Q: What does r²SCAN+rVV10//rev-vdW-DF2 give for the reaction MoCl4* → MoCl3* + Cl* on Si-terminated tetragonal MoSi2(112) precovered with 16.9 Si per nm² (1.24 nm² cell) (remark: the same calculation in rev-vdW-DF2 missed its lab check on clean surfaces' barriers; the layer has a lower arrangement that the search missed; the surface itself rearranges; counts from the reactant's rearranged layer; the barrier may be too low, as DFT didn't follow the whole path)?
A: The transition-state energy relative to the gas-phase reactant is -2.73 eV.

Q: What does r²SCAN+rVV10//rev-vdW-DF2 give for O2(ads) → 2 O(ads) on Ir(111) with 7.8 preadsorbed Cl atoms per nm² (slab cell with a surface area of 1.03 nm²) (remark: the same calculation in rev-vdW-DF2 missed its lab check on clean surfaces' barriers; the layer rearranges into a higher form than its reference, and a lower one may exist; the search may have missed a lower arrangement of the layer; any barrier to entering the layer is left out)?
A: The transition-state energy relative to the gas-phase reactant is -0.51 eV.

Q: What does rev-vdW-DF2 give for the reaction Rh(EtCp)(chd)* → Rh(cyclo[C(CHCH3)CHCHCHCH])(chd)* + H* on Rh(211) precovered with 7.9 O per nm² (1.78 nm² cell, chd: 1,3-cyclohexadiene) (remark: this method missed its lab check on clean surfaces' barriers; the layer rearranges into a higher form than its reference, and a lower one may exist)?
A: The transition-state energy relative to the gas-phase reactant is -0.59 eV.

Q: What does optB88-vdW//rev-vdW-DF2 give for the reaction Ru(dmbd)(CO)3* → Ru(CH3C(CH)C(CH2)CH3)(CO)3* + H* on Ru(10-15) precovered with 5.9 CO per nm² (1.69 nm² cell, dmbd: 2,3-dimethylbutadiene) (remark: the same calculation in rev-vdW-DF2 missed its lab check on clean surfaces' barriers; any barrier to entering the layer is left out)?
A: The transition-state energy relative to the gas-phase reactant is -3.52 eV.

Q: What does RPBE//rev-vdW-DF2 give for the reaction SiBr3I* → SiBr3* + I* on Si-terminated Mo5Si3(110) (remark: DFT didn't follow the whole path)?
A: The transition-state energy relative to the gas-phase reactant is 0.53 eV.

Q: What does RPBE//rev-vdW-DF2 give for the reaction Ni(CH2CHCH2)(Cp)* → Ni(cyclo[CCHCHCHCH])(CH2CHCH2)* + H* on Ni-terminated δ-Ni2Si(100) (axes b < a < c) precovered with 7.6 H per nm² (slab cell with a surface area of 1.05 nm²) (remark: the layer rearranges into a higher form than its reference, and a lower one may exist; DFT didn't follow the whole path)?
A: The transition-state energy relative to the gas-phase reactant is 1.56 eV.

Task: estimate the RPBE//rev-vdW-DF2 result for the reaction CH3OH* → CH2OH* + H* on Mo(321) precovered with 2.4 (Cp) per nm² (1.67 nm² cell) (remark: the layer has a lower arrangement that the search missed; any barrier to entering the layer is left out).
Answer: transition-state energy relative to the gas-phase reactant 1.31 eV

Task: estimate the r²SCAN+rVV10//rev-vdW-DF2 result for the reaction Ni(dmap)2* → Ni(CH3N(CH3)CH2C(CH3)O)(dmap)* + H* on Al/Ni-terminated NiAl(110) precovered with 11.0 H per nm² (1.64 nm² cell, dmap: 1-dimethylamino-2-propoxide) (remark: the same calculation in rev-vdW-DF2 missed its lab check on clean surfaces' barriers; the saddle has no imaginary mode on a rigid slab; any barrier to entering the layer is left out).
Answer: transition-state energy relative to the gas-phase reactant -0.44 eV

Task: estimate the r²SCAN+rVV10//rev-vdW-DF2 result for the reaction Rh(CH2CHCH2)(CO)2* → Rh(CH2CCH2)(CO)2* + H* on Si-terminated MnP-type RhSi(011) (axes b < a < c) precovered with 7.6 CH3 per nm² (slab cell with a surface area of 1.58 nm²) (remark: the same calculation in rev-vdW-DF2 missed its lab check on clean surfaces' barriers; the barrier may be far too high, as the path may not begin at the reactant's lowest pose; the layer rearranges into a higher form than its reference, and a lower one may exist; the search may have missed a lower arrangement of the layer; the barrier may be too low, as DFT didn't follow the whole path).
Answer: transition-state energy relative to the gas-phase reactant 1.12 eV and change in apparent activation energy relative to the clean surface, both measured from the gas phase 2.31 eV

Q: What does RPBE//rev-vdW-DF2 give for the reaction Co(acac)3* → Co(CH3C(O)CHC(CH2)O)(acac)2* + H* on Si-terminated CoSi2(111) precovered with 4.0 I per nm² (1.49 nm² cell, acac: acetylacetonate)?
A: The transition-state energy relative to the gas-phase reactant is 2.47 eV.

Task: estimate the optB88-vdW//rev-vdW-DF2 result for the reaction Al(CH3)2Cl* → Al(CH3)Cl* + CH3* on Al/Sc-terminated Al3Sc(111) precovered with 4.3 N(CH3)2 per nm² (slab cell with a surface area of 1.16 nm²) (remark: the same calculation in rev-vdW-DF2 missed its lab check on clean surfaces' barriers; the saddle has no imaginary mode on a rigid slab; the layer rearranges into a higher form than its reference, and a lower one may exist).
Answer: transition-state energy relative to the gas-phase reactant 0.87 eV and change in apparent activation energy relative to the clean surface, both measured from the gas phase 1.86 eV

Q: What does r²SCAN+rVV10//rev-vdW-DF2 give for the reaction CH4* → CH3* + H* on Al-terminated γ-TiAl(110) precovered with 10.2 CH3 per nm² (slab cell with a surface area of 1.37 nm²) (remark: the same calculation in rev-vdW-DF2 missed its lab check on clean surfaces' barriers; the layer has a lower arrangement that the search missed; the surface itself rearranges; counts from the reactant's rearranged layer; may include a further rebuilding of the surface; the slab's lower magnetic state isn't used)?
A: The transition-state energy relative to the gas-phase reactant is 2.08 eV and the change in apparent activation energy relative to the clean surface, both measured from the gas phase is 0.67 eV.

Q: What does rev-vdW-DF2 give for RuF5(ads) → RuF4(ads) + F(ads) on Al-terminated RuAl(100), C2H5-precovered at 4.7 nm⁻² (slab cell with a surface area of 1.07 nm²) (remark: this method missed its lab check on clean surfaces' barriers; the layer rearranges into a higher form than its reference, and a lower one may exist)?
A: The transition-state energy relative to the gas-phase reactant is -6.95 eV and the change in apparent activation energy relative to the clean surface, both measured from the gas phase is 1.33 eV.

Q: What does r²SCAN+rVV10//rev-vdW-DF2 give for the dissociation of adsorbed SiH2Cl2 into adsorbed SiHCl2 and H on CO-precovered Ni/Si-terminated NiSi(111) (8.6 CO/nm²) (slab cell with a surface area of 1.16 nm²) (remark: the same calculation in rev-vdW-DF2 missed its lab check on clean surfaces' barriers; the barrier may be too high, as the path starts above the reactants' lowest state)?
A: The transition-state energy relative to the gas-phase reactant is 1.04 eV and the change in apparent activation energy relative to the clean surface, both measured from the gas phase is 1.30 eV.

Task: estimate the RPBE//rev-vdW-DF2 result for the reaction TaBr5* → TaBr4* + Br* on Si-terminated TaSi2(10-12) precovered with 7.9 Cl per nm² (1.53 nm² cell) (remark: the surface itself rearranges; counts from the reactant's rearranged layer; the top may be too high, as its layer is in a higher form than the reactant's; may include a further rebuilding of the surface).
Answer: transition-state energy relative to the gas-phase reactant 1.72 eV

Task: estimate the r²SCAN+rVV10//rev-vdW-DF2 result for CO2(ads) → CO(ads) + O(ads) on Si-terminated Mo3Si(110) at a CO precoverage of 3.0 nm⁻² (slab cell with a surface area of 1.35 nm²) (remark: the same calculation in rev-vdW-DF2 missed its lab check on clean surfaces' barriers; any barrier to entering the layer is left out).
Answer: transition-state energy relative to the gas-phase reactant -0.07 eV

Q: What does rev-vdW-DF2 give for Si2H6(ads) → SiH3SiH2(ads) + H(ads) on Si-terminated PtSi(011), axes b < a < c, at an F precoverage of 5.1 nm⁻² (slab cell with a surface area of 1.58 nm²) (remark: this method missed its lab check on clean surfaces' barriers; any barrier to entering the layer is left out)?
A: The transition-state energy relative to the gas-phase reactant is -0.05 eV.